{"compound": "alpha-quartz SiO2", "system": "C incorporated on the O sublattice complexed with C incorporated on the Si sublattice, charge +2, C1 symmetry, atom: the other of the defect's two C, with 1 O, 1 C and 1 Si as neighbours", "method": "r2SCAN meta-GGA", "single-atom (Einstein) wavenumber (stiffest axis, with all other atoms held) [cm-1]": 1215, "single-atom (Einstein) wavenumber (middle axis, with all other atoms held) [cm-1]": 848, "single-atom (Einstein) wavenumber (softest axis, with all other atoms held) [cm-1]": 598}
{"compound": "Al substituting for Sc at the Σ11 (113)[1-10] symmetric tilt grain boundary in L12 Al3Sc", "system": "substituting for Sc 1.5 Å from the boundary plane, one antisite atom per 1.11 nm²", "method": "r2SCAN meta-GGA", "remark": "not checked against measurements", "segregation energy from a substitutional site in bulk Al3Sc (negative if bound) [eV]": -1.01}
{"compound": "cubic Y2O3", "space_group": "Ia-3", "system": "Ge on Y's site, charge -1, on the Y site with 6 O at 2.28 Å", "method": "r2SCAN meta-GGA", "remark": "such values missed their lab check, which had only other elements", "initial-state Y 3d binding-energy shift from the perfect crystal (mean over 2 atoms 3.3 Å from the defect's centre) [eV]": -0.18, "initial-state Y 3d binding-energy shift from the perfect crystal (one atom 3.5 Å from the defect's centre, the lower in value of 2 sorts there) [eV]": -0.43, "initial-state Y 3d binding-energy shift from the perfect crystal (one atom 3.5 Å from the defect's centre, the higher in value of 2 sorts there) [eV]": -0.18, "initial-state Y 3d binding-energy shift from the perfect crystal (mean over 2 atoms 3.8 Å from the defect's centre, the lower in value of 2 sorts there) [eV]": -0.55, "initial-state Y 3d binding-energy shift from the perfect crystal (one atom 3.8 Å from the defect's centre, the higher in value of 2 sorts there) [eV]": -0.09, "initial-state Y 3d binding-energy shift from the perfect crystal (mean over 2 atoms 3.9 Å from the defect's centre) [eV]": -0.10}
{"compound": "4H-SiC", "space_group": "P63mc", "system": "B on C's site next to F on C's site, 4H polytype, charge +1, spin 1/2, on the quasi-cubic site of C and the quasi-cubic site of C, about C1 symmetry, nucleus: C with 4 Si at 1.84 to 1.89 Å, 1.84 Å from the atom with the most spin", "method": "PBEsol on HSE06 geometries", "remark": "this charge is never the stable one", "isotropic ¹³C hyperfine coupling a [MHz]": 4.64, "axial ¹³C hyperfine coupling b (A∥ = a + 2b) [MHz]": 3.03, "net spin on the atom (in its Voronoi cell) [electrons]": 0.033}
{"compound": "gas-phase reaction Pb(NEt2)4 → Pb(NEt2)3 + NEt2", "method": "ωB97M-V//PBE0-D3(BJ)", "remark": "not checked against measurements", "bond dissociation enthalpy at 298 K [kJ/mol]": 126.3, "Gibbs energy of reaction at 298 K and 1 bar [kJ/mol]": 61, "Gibbs energy of reaction at 500 K and 1 bar [kJ/mol]": 15, "Gibbs energy of reaction at 700 K and 1 bar [kJ/mol]": -29}
{"compound": "pair of neutral Li and Xe atoms in vacuum", "system": "lowest electronic state found, relative to the separate atoms", "method": "scalar-relativistic ωB97M-V", "remark": "not checked against measurements", "interaction energy (2.4 Å apart) [eV]": 0.534, "interaction energy (2.6 Å apart) [eV]": 0.332, "interaction energy (2.8 Å apart) [eV]": 0.220, "interaction energy (3 Å apart) [eV]": 0.151, "interaction energy (3.25 Å apart) [eV]": 0.097, "interaction energy (3.5 Å apart) [eV]": 0.065}
{"compound": "the reaction TiNBr2* + H* → TiNBr* + HBr* on N/Ti-terminated TiN(100)", "method": "RPBE//rev-vdW-DF2", "remark": "freeing the products takes more than this barrier; only an estimate, as no saddle converged; a reactant or product has no intact minimum", "activation barrier from the separately adsorbed reactants [eV]": 2.21}
{"compound": "pair of neutral F and Fe atoms in vacuum", "system": "lowest electronic state found, relative to the separate atoms", "method": "scalar-relativistic ωB97M-V", "remark": "not checked against measurements", "interaction energy (0.125 Å apart) [eV]": 11316.2, "interaction energy (0.15 Å apart) [eV]": 8186.4, "interaction energy (0.2 Å apart) [eV]": 4647.7, "interaction energy (0.25 Å apart) [eV]": 2883.4, "interaction energy (0.3 Å apart) [eV]": 1923.9, "interaction energy (0.35 Å apart) [eV]": 1346.8}
{"compound": "InP", "system": "P self-interstitial, charge +2, spin 1/2, about C3v symmetry, nucleus: In with 5 P at 2.50 to 2.91 Å, 2.91 Å from the atom with the most spin, mean of 3 alike", "method": "PBEsol on HSE06 geometries", "remark": "this charge is never the stable one; the isotropic part lacks core polarization", "isotropic ¹¹⁵In hyperfine coupling a [MHz]": 89.5, "axial ¹¹⁵In hyperfine coupling b (A∥ = a + 2b) [MHz]": -0.52}
{"compound": "CaAg", "space_group": "Cmcm", "system": "averaged over orientations, single crystal with fully diffuse surfaces", "method": "r²SCAN + a Boltzmann size-effect model", "remark": "not checked against measurements; its bulk resistivity comes from a calculation that missed its lab check", "thin-film resistivity at 295 K (5 nm thick) [μΩ cm]": 26.8, "thin-film resistivity at 295 K (10 nm thick) [μΩ cm]": 19.7, "thin-film resistivity at 295 K (20 nm thick) [μΩ cm]": 15.8, "thin-film resistivity at 295 K (50 nm thick) [μΩ cm]": 13.3}
{"compound": "gaseous ReF3⁺", "system": "cation of: rhenium trifluoride", "method": "ωB97M-V//ωB97X-D3(BJ)", "ground-state spin multiplicity": 4}
{"compound": "β-Si3N4(0001) with 6.0 NH2 and 6.0 NH per nm²", "system": "C atom (in C6H18HfN3; bonded to 3 H and N; one of 6 alike) of the adsorbed product of the step N-H* + HfCp(NMe2)3 → N-Hf(NMe2)3* + CpH, coverage 0.67 per nm²", "method": "PBEsol ΔSCF on r²SCAN+rVV10 geometries", "remark": "its lab check passed, but had no case like this; the product may have lower forms", "core-level C 1s binding energy (from the vacuum level of the adsorbate-free surface, calibrated to one measured line) [eV]": 289.21}